Crystal	Space group	Case	Theory	Remark	Result
RuCl4* dissociation to RuCl3* + Cl* on the Ru/Si termination of CsCl-type RuSi(110), I-precovered at 4.1 nm⁻²	-	periodic surface cell of 0.97 square nanometres	harmonic transition-state theory on optB88-vdW//rev-vdW-DF2	the same calculation in rev-vdW-DF2 missed its lab check on clean surfaces' barriers; the saddle has no imaginary mode on a rigid slab; the layer rearranges into a higher form than its reference, and a lower one may exist; may be too fast, as any rise to the separated fragments isn't counted	log10 γ (reaction probability per gas-phase collision with the surface, no blocking by the layer, 300 °C) 0.0
gaseous TaCl(NMe2)	-	name: chloro(dimethylamido)tantalum	binary-encounter-Bethe (BEB) theory on G0W0 levels//ωB97X-D3(BJ)	not checked against measurements; a ground state's spin is unsure; spin-contaminated	peak value of the total electron ionisation cross-section Q<sub>ion</sub> 18.4 Å²; E(σ<sub>max</sub>) for electron-impact ionization 66 eV
short-circuited TiN(111)/Hf<sub>0.5</sub>Zr<sub>0.5</sub>O<sub>2</sub>(001)/TiN(111) capacitor with a polar Pca2_1 film and Ti-terminated electrodes	-	8 cation planes thick, ordered alloy, rock-salt TiN strained to fit the film, abrupt single-domain model, polarization counted from cubic fluorite, with Zr in place of all the outermost cations at its top interface, polarized toward the top interface, planes counted from the interface that the polarization points away from	r2SCAN+rVV10	not checked against measurements	DOS(E<sub>F</sub>) of cation plane 7 0.074 per eV per cation; DOS(E<sub>F</sub>) of cation plane 8 0.40 per eV per cation
one Li atom on free-standing pristine monolayer 1H-MoS2, at 6% biaxial tension	-	-	rev-vdW-DF2 on r2SCAN+rVV10 geometries	the same calculation in r2SCAN+rVV10 missed its lab check	binding energy at the most stable site, relative to the free atom (positive = bound) 2.55 eV; energy of the transition state for crossing the sheet, with the free atom as zero 0.65 eV
reaction Rh(EtCp)(cod)* → Rh(cyclo[CCH2CH2CHCHCH2CH2CH])(EtCp)* + H* on Rh(211) precovered with 7.9 O per nm²	-	1.78 nm² cell, cod: 1,5-cyclooctadiene	rev-vdW-DF2	this method missed its lab check on clean surfaces' barriers; the layer rearranges into a higher form than its reference, and a lower one may exist	transition-state energy relative to the adsorbed reactant 0.90 eV; transition-state level on the energy profile, with the gas-phase reactant as zero -0.65 eV
interfacial Ta in the Ir(111)/SiO<sub>2</sub>(0001) coincidence interface (crystalline SiO<sub>2</sub>, α-quartz structure, O-terminated)	-	solute on an Ir site, 0.7 Å from the interface, 0.83 nm²/solute, 13:4 matched surface cells, rotated 13.9°, SiO<sub>2</sub> strained by -0.4%/-0.4%	r²SCAN	not checked against measurements; an idealized interface, with no sites tried inside the SiO2; the partner has distorted; may depend strongly on the coverage	segregation energy relative to a substitutional site in bulk Ir (negative = favorable segregation) -2.28 eV
pre-reactive complex for gas-phase ligand exchange between Si(OCH<sub>3</sub>)<sub>4</sub> and Zn(C<sub>2</sub>H<sub>5</sub>)<sub>2</sub> to form Si(CH<sub>2</sub>CH<sub>3</sub>)(OCH<sub>3</sub>)<sub>3</sub> and Zn(C<sub>2</sub>H<sub>5</sub>)(CH<sub>3</sub>O)	-	total electron spin 0	r2SCAN-D4//ωB97X-D3(BJ)	not checked against measurements	ΔH_298 with respect to the isolated reactants -33.4 kJ/mol
self-trapped holes (a peroxide at charge +2) in amorphous In-Ga-Zn oxide (In:Ga:Zn = 1:1:2)	-	-	HSE06 (relaxed in HSE06)	a learned potential made the glass; not checked against measurements, and a related check on crystals missed	σ[ε(+1/0)] across sites at the VBM 0.15 eV; standard deviation over sites at the valence band maximum of the transition level ε(+2/0) relative to the VBM 0.13 eV; standard deviation over sites at the valence band maximum of the transition level ε(+1/0) relative to the VBM 0.15 eV
bixbyite In<sub>2</sub>O<sub>3</sub>	Ia-3	complex formed by aluminum at the indium position and aluminum at the indium position, charge +1, spin 1/2, on the In site with 6 O at a mean 2.18 Å and the In site with 6 O at a mean 2.19 Å, about C1 symmetry, nucleus: In with 6 O at 2.11 to 2.34 Å, 2.34 Å from the atom with the most spin	HSE	the isotropic part lacks core polarization	isotropic part of the ¹¹⁵In hyperfine interaction -57.8 MHz; anisotropic ¹¹⁵In hyperfine interaction constant b (A∥ = a + 2b) -0.53 MHz
diamond cubic Si	Fd-3m	Zn on Si's site next to interstitial Na, charge 0, spin 1/2, about Cs symmetry, nucleus: Na with 1 Zn at 2.50 Å and 9 Si at 2.54 to 2.83 Å, part of the defect, 2.77 Å from the atom with the most spin	HSE	probably depends on the cell's size; the isotropic part lacks core polarization	²³Na HFC principal value A<sub>i</sub> (smallest in magnitude) 0.39 MHz; principal component of the sodium-23 hyperfine interaction with the second-largest magnitude -5.53 MHz; principal ²³Na hyperfine coupling constant (largest in magnitude) -5.75 MHz
clean Ti(0001) surface	-	C atom (in C6H12NSi2; bonded to 3 H and Si; C-Si 1.86 Å) of reacted SiMe3(NHSiMe3) (split into C6H12NSi2 (on Ti) and 7 × H (on Ti)), areal coverage of 0.84 per square nanometer	PBEsol ΔSCF on r2SCAN+rVV10 geometries	not checked against measurements; other products may be lower; the hole is probably overscreened in this small cell; a charge-transfer final state, so the main line may lie higher	core-level C 1s binding-energy shift (relative to C bonded to 3 H and Si in gaseous SiMe3(NHSiMe3), after adding the adsorbate-free surface's work function) -0.38 eV
(101)-oriented α-cristobalite SiO<sub>2</sub> with surface fluorine at an areal density of 4.9 × 10¹⁴ cm⁻²	-	one impact of a neutral 25 eV Ar atom, incident along the surface normal, aim point 0.1 Å from the topmost Si, trajectory 0.72 Å from F (1.3 Å above the top) and 0.10 Å from Si (0.1 Å below the top), T = 0 K, depth measured down from the topmost host atom (negative above)	r2SCAN molecular dynamics	one trajectory, not a mean	ΔPE at 68.2 fs 13.34 eV; ΔPE at 111.5 fs 13.46 eV; ΔPE at 155.4 fs 14.50 eV; ΔPE at 176.4 fs 12.53 eV; ΔPE at 219.1 fs 11.72 eV; ΔPE at 261.5 fs 11.38 eV
amorphous In-Ga-Zn-O (In:Ga:Zn = 2:3:1)	-	O atom (bonded to 1 In and 2 Ga; 2.77 Å from the defect) at an O vacancy with one H 2.9 Å away (charge -1; as H on metal; the missing O was bonded to 1 In and 2 Ga; the metals nearest to the vacant site are Ga at 1.4 Å, Ga at 1.6 Å, In at 2.2 Å, Ga at 2.8 Å and Ga at 3.5 Å)	r²SCAN	not checked against measurements; a learned potential made the glass; metals trap two of the electrons, and in HSE06 such forms are almost never as stable as charge +1; without the cell's charged background, about 0.2 eV higher per unit of positive charge; with the core hole its sign may differ	initial-state O 1s binding energy relative to the average for oxygen in the defect-free film 0.24 eV; change in the atom's initial-state O 1s binding energy on introducing the defect 0.16 eV
Al(EtCp)Cl2 adsorbed on Al/Ru-terminated RuAl(110)	-	-	r2SCAN+rVV10//rev-vdW-DF2	the same calculation in rev-vdW-DF2 missed its lab check; an adsorbate's ring lies on the surface, and has nearly left its metal; the slab's lower magnetic state isn't used	E<sub>ads</sub> (negative if bound) -3.70 eV; E<sub>form</sub> using solid Al and CH<sub>4</sub>, HCl and H<sub>2</sub> gases as references 1.75 eV
amorphous In-Ga oxide (In:Ga = 1:1)	-	In atom (bonded to 5 O; 3.15 Å from the defect) at interstitial H (charge -1; as a hydroxyl; nearest metals Ga at 2.6 Å, In at 2.6 Å, In at 2.6 Å, Ga at 3.1 Å and In at 3.2 Å)	LAK on r2SCAN geometries	such values missed their lab check, which had only other elements; a learned potential made the glass; it may ionize in a larger cell; metals trap two of the electrons, and in HSE06 such forms are almost never as stable as charge +1; includes a lasting rearrangement of the glass	¹¹⁵In quadrupolar coupling constant C_Q 221 MHz
gaseous Sn(OAc)	-	name: (acetato)tin	G0W0@ωB97X-D3(BJ)//ωB97X-D3(BJ)	not checked against measurements	binding energy of occupied level 1 counted down from the HOMO, degenerate levels counted once 6.8 eV; binding energy of occupied level 2 counted down from the HOMO, degenerate levels counted once 10.2 eV; binding energy of occupied level 3 counted down from the HOMO, degenerate levels counted once 10.7 eV; binding energy of occupied level 4 counted down from the HOMO, degenerate levels counted once 11.4 eV; binding energy of occupied level 5 counted down from the HOMO, degenerate levels counted once 13.9 eV; binding energy of occupied level 6 counted down from the HOMO, degenerate levels counted once 14.1 eV
zinc-blende ZnS	F-43m	Cu on Zn's site next to a vacancy of Zn, in the lowest form on its migration path	GGA-PBEsol	not checked against measurements	lowest eigenvalue of the elastic dipole tensor in charge state -2, with the Fermi level at the VBM (positive for lattice expansion) -8.8 eV; intermediate principal component of the defect elastic dipole in charge state -2, Fermi energy at the valence-band maximum, positive for a defect that expands the host -5.8 eV; largest eigenvalue of the defect force-dipole tensor at charge -2, with the Fermi level at the valence band edge (positive when the defect expands the lattice) -5.5 eV
amorphous gallium zinc oxide with an atomic Ga:Zn ratio of 1:1	-	O atom (bonded to 1 Ga and 3 Zn at 1.84 to 2.24 Å), pristine, quenched model 4	r2SCAN with semicore states	such values missed their lab check; a learned potential made the glass; the sign means little, as η is near 1	oxygen-17 quadrupolar coupling C_Q 3.24 MHz
an O vacancy with added H near the interface of SiO2 on Si(001)	-	0.5 Å into the amorphous SiO2 from interface 1	r²SCAN	one site in one model; shallow levels aren't counted	equilibrium trap charge state with E<sub>F</sub> at E<sub>v</sub> of Si 1 e; thermodynamically stable charge state for E<sub>F</sub> at the Si CBM -1 e
pre-reactive complex for gas-phase ligand exchange between NbHF<sub>4</sub> and AlH<sub>3</sub> to form NbH<sub>2</sub>F<sub>3</sub> and AlH<sub>2</sub>F	-	total electron spin 0	PW6B95-D3(BJ)//ωB97X-D3(BJ)	not checked against measurements	ΔH_298 with respect to the isolated reactants -100.3 kJ/mol
H<sub>2</sub>O adsorbed on the clean β-Si<sub>3</sub>N<sub>4</sub>(0001) surface	-	coverage 0.67 per nm², reacted: split into OH (on Si) and H (on N), 1 O-H bond opened	r2SCAN+rVV10	the surface is metastable, as it has a lower form	shortest O(adsorbate)-Si(surface) bond length 1.60 Å; shortest H(adsorbate)-N(surface) bond length 1.01 Å; min. d(H···N), H-bond with the adsorbed molecule's O-H as the donor 1.89 Å
hydroxylated monoclinic ZrO<sub>2</sub>(-111) with 4.5 bridging OH per nm²	-	ordered monolayer of the aminosilane C16H37NSi (O-H* + R-SiMe2(NMe2) → O-SiMe2R* + HNMe2, R = dodecyl), areal density 2.25 nm⁻², 1-molecule supercell	rev-vdW-DF2	this kind of calculation missed its lab check; such changes were mostly too negative; includes a rearrangement of the surface	coating-induced work function change Δφ from the vacuum level shift under flat-band conditions 0.13 eV
CuAu-I ordered As<sub>2</sub>GaIn	-	copper at the gallium position, spin state with total moment 1 μB for defect charge -1 and 0 μB for defect charge -2	HISS	such values missed their lab check	relaxation energy in charge state -1, from the equilibrium geometry of charge state -2 0.10 eV; Huang–Rhys S of the final charge state -1 after a vertical transition at the geometry of charge state -2 7.6; effective phonon energy ħΩ in charge state -1, along the -1/-2 configuration coordinate 12 meV; relaxation energy in charge state -2, from the equilibrium geometry of charge state -1 0.11 eV; Huang–Rhys S of the final charge state -2 after a vertical transition at the geometry of charge state -1 7.7; effective phonon energy ħΩ in charge state -2, along the -1/-2 configuration coordinate 12 meV
clean W(110) surface	-	C atom (bonded to 3 H and C; 2.8 Å above the adsorbate-free surface's top heavy atom) of intact adsorbed ZnEt2, areal coverage of 0.88 per square nanometer	r2SCAN ΔSCF on r2SCAN+rVV10 geometries	its lab check passed, but had no case like this; at best metastable, as a reacted form is lower	C 1s BE (vs. E<sub>F</sub>, one-point calibration to experiment) 284.38 eV
As<sub>2</sub>Se<sub>3</sub> (amorphous)	-	reaction Se-Se + H2O → Se-OH + H-Se of one molecule with one Se-Se bond, typical homopolar bond of 2.37 Å, target Se with 1 Se and 1 As neighbours, departing Se with 1 Se and 1 As neighbours, making 101° with the bond	transition-state theory on r2SCAN+rVV10	not checked against measurements; a learned potential made the glass; no tunnelling or back reaction	lg A at 25 °C (prefactor A in s⁻¹, incl. ZPVE contribution) 14.4; log10 of the reaction rate constant k in s⁻¹ at 400 °C, starting from the molecular precursor state beside the bond 0.1; log10 of the rate in s⁻¹, normalized per bond, at the equilibrium gas loading for 1 bar and 400 °C -5.3; lg A at 400 °C (prefactor A in s⁻¹, incl. ZPVE contribution) 13.0; log10 of the reaction rate constant k in s⁻¹ at 900 °C, starting from the molecular precursor state beside the bond 5.2; log10 of the rate in s⁻¹, normalized per bond, at the equilibrium gas loading for 1 bar and 900 °C -0.7
ZrSiO4	I41/amd	N on O's site next to N on O's site, charge +1, spin 1/2, about C1 symmetry, nucleus: Zr with 7 O at 2.10 to 2.29 Å and 1 N at 2.43 Å, 3.3 Å from the atom with the most spin	PBEsol on HSE06 geometries	a lower, rearranged state exists; the isotropic part is numerically unsure by about 3 MHz; the isotropic part lacks core polarization	⁹¹Zr isotropic hyperfine coupling constant -27.3 MHz
Si-O hydrolysis step in acidic wet etching of SiO<sub>2</sub> (modeled by the Si(OSiH<sub>3</sub>)(OH)<sub>2</sub>-OSiH<sub>3</sub> cluster) with aqueous H<sub>3</sub>O⁺	-	associative pathway, 4 additional explicit waters, etchant concentration 1 mol/L	ωB97M-V/SMD//B3LYP-D4	this method missed its lab check; probably too high, as the hydronium must stay beside the bond	E<sub>el</sub>(reactant complex) − E<sub>el</sub>(separated reactants) -43.0 kJ/mol; E<sub>el</sub>(TS1, Si-O formation) − E<sub>el</sub>(separated reactants) -6.2 kJ/mol; electronic energy of INT1 (adduct) relative to the isolated reactants -3.8 kJ/mol; ΔE<sub>elec</sub> of the H-transfer transition state TS2 vs. separated reactants 12.4 kJ/mol; ΔE<sub>elec</sub> of INT2 (adduct) vs. separated reactants 7.7 kJ/mol; ΔE(IM3, adduct) relative to separated reactants 9.0 kJ/mol
COOH* → CO* + OH* on the Al/Cu-terminated η2-CuAl(001) surface, indexed with b < c < a	-	-	RPBE//rev-vdW-DF2	not checked against measurements	energy of reaction with all species adsorbed separately -0.25 eV
zinc-blende AsGa	F-43m	complex formed by beryllium at the gallium position and antisite arsenic on the gallium sublattice, charge 0, spin 1/2, about Cs symmetry, nucleus: Ga with 4 As at 2.45 to 2.46 Å, 14.16 Å from the atom with the most spin	DD-PBE0 on HSE06 geometries	the isotropic part lacks core polarization	A<sub>iso</sub>(⁶⁹Ga) 36.6 MHz; dipolar hyperfine coupling T(⁶⁹Ga) (A∥ = A<sub>iso</sub> + 2T) -0.51 MHz
α-Al2O3	R-3c	Mo on Al's site, charge -1, spin 1, about C3 symmetry, nucleus: Al with 6 O at 1.85 to 2.00 Å, 3.57 Å from the atom with the most spin, mean of 3 alike	DD-PBE0 on HSE06 geometries	the isotropic part lacks core polarization	a<sub>iso</sub>(²⁷Al) 5.72 MHz; b(²⁷Al) = (A<sub>∥</sub> − A<sub>iso</sub>)/2 0.66 MHz
clean InSb (110)	-	neutral Si atom on In's site, lateral cell area of 1.80 nm²	HSE06-D3(BJ)//r2SCAN+rVV10	r2SCAN+rVV10 missed its lab check	surface segregation energy referenced to layer 6, negative if favored -0.61 eV; segregation energy from the sixth atomic layer to the second atomic layer, negative if favourable -0.29 eV; ΔE<sub>seg</sub>(L6→L3), negative for favourable segregation -0.11 eV; E(layer 4) − E(layer 6) -0.02 eV
Pca2₁ Hf<sub>0.5</sub>Zr<sub>0.5</sub>O<sub>2</sub> with Y on 3.12% and P on 3.12% of the cation sites	-	fully relaxed, single Hf<sub>15</sub>Zr<sub>15</sub>YPO<sub>64</sub> SQS	r2SCAN+rVV10	-	mean atomic charge of Y from Bader analysis 2.25 e; mean atomic charge of Hf from Bader analysis 2.73 e; mean atomic charge of Zr from Bader analysis 2.69 e; mean atomic charge of P from Bader analysis 3.83 e; mean atomic charge of O from Bader analysis -1.37 e